{"formula": "Hf2(CN2)N2", "sg": "P-3m1", "xc": "rev-vdW-DF2", "ρ [g/cm³]": 8.18, "energy relative to competing phases [meV/atom]": -17}
{"formula": "As4S3Te3", "sg": "#26", "xc": "HSE06+D3", "mean atomic volume [Å³ per atom]": 23}
{"formula": "4H-S2Sn", "sg": "#186", "xc": "BSE on r2SCAN", "X-ray linear dichroism (XLD) at the sulfur K edge [Mb]": 0.19, "redshift of the first sulfur K-edge peak from the conduction band onset by the Bethe-Salpeter equation [eV]": 0.0}
{"formula": "SnTe", "sg": "Pm-3m", "xc": "r2SCAN, from the optical spectrum", "plasma frequency ωp of the free electrons [eV]": 6.68}